{"formula": "NiRu2Sc3", "sg": "P4/mmm", "xc": "SevenNet-0 (machine-learned potential)", "energy of formation [eV per atom]": -0.60}
{"formula": "Cd3Mg3SeTe5", "sg": "P3m1", "xc": "PET-MAD-S 1.6 (machine-learned potential)", "energy of formation [eV per atom]": -0.87}
{"formula": "InBa2AsO6", "sg": "Fm-3m", "xc": "LDA", "lowest optical phonon at the zone centre (negative if imaginary) [cm⁻¹]": 109.2}
{"formula": "CoRhBaAs2", "sg": "I-4m2", "xc": "r2SCAN", "lowest optical phonon at the zone centre (negative if imaginary) [cm⁻¹]": 86.34}
{"formula": "MgCdO2", "sg": "Pmmn", "xc": "r2SCAN", "lowest optical phonon at the zone centre (negative if imaginary) [cm⁻¹]": 97.24, "mean lattice thermal conductivity at 300 K [W/(m K)]": 6.711, "mean lattice thermal conductivity at 300 K with a single isotope of each element [W/(m K)]": 6.770}
{"formula": "A15 Fe", "sg": "Pm-3n", "case": "+2.4% biaxial strain in the (001) plane", "xc": "PBEsol", "net moment [μB per atom]": 2.10, "lab value": "unstrained Fe (bcc, Im-3m): saturation moment per atom 2.2 μB"}
{"formula": "ordered MgS0.2Te0.8", "sg": "I-4", "xc": "SG4", "volume [Å³ per atom]": 30.7}
{"formula": "Al3InN3P", "sg": "Pm", "case": "under biaxial strain of -2.25% in the (001) plane", "xc": "r2SCAN", "remark": "doubtful: the gap is so narrow that the bands may be crossed or inverted", "calculated smallest direct gap [eV]": 0.081}
{"formula": "PbMg2SiSb4", "sg": "I-4", "case": "under biaxial strain of +1.6% in the (001) plane", "xc": "PBEsol", "lowest optical phonon at the zone centre (negative if imaginary) [cm⁻¹]": 34.59}
{"formula": "ZnAgAsO4", "sg": "I-4", "case": "under biaxial strain of +0.75% in the (001) plane", "xc": "PBEsol", "remark": "without LO-TO splitting", "top optical phonon [cm⁻¹]": 789}
{"formula": "CuAl2-type NiTa2", "case": "(001)-plane biaxial strain: +3%, cell clamped out of plane", "xc": "PBEsol", "lowest optical phonon at the zone centre (negative if imaginary) [cm⁻¹]": 65.22}
{"formula": "cadmium cyanamide (CdCN2)", "sg": "I-42d", "xc": "PET-OMAD-S+D3(BJ) (machine-learned potential)", "remark": "doubtful: it relaxed to a cell whose proportions differ from the given one's by over 8%", "lowest optical phonon at the zone centre (negative if imaginary) [cm⁻¹]": 24.97}